Computed values

Crystal; System; Method; Remark; Defect-induced initial-state Si 2p core-level shift for one atom 0.7 Å from the defect center [eV]; Defect-induced initial-state Si 2p core-level shift for one atom 1.7 Å from the defect center [eV]; Defect-induced initial-state O 1s core-level shift for one atom 1.9 Å from the defect center [eV]; Defect-induced initial-state O 1s core-level shift for one atom 2.0 Å from the defect center [eV]; Defect-induced initial-state O 1s core-level shift for one atom 2.8 Å from the defect center [eV]; Defect-induced initial-state Si 2p core-level shift for one atom 3.0 Å from the defect center [eV]
atomistic model 2 of SiO2 on the (001) surface of silicon; "regular Si-Si bond with added 2 H (charge 0; 1.3 Å into the Si from the interface; nearest its centre are Si at 0.7 Å, Si at 1.7 Å and O at 1.9 Å) in a stack"; PBEsol on HSE06 geometries; "atoms' shifts narrowly missed their lab check; one small model of the interface; atoms move off their sites; the named bond stays whole, and another breaks"; -0.34; -0.14; -0.02; -0.03; -0.11; 0.02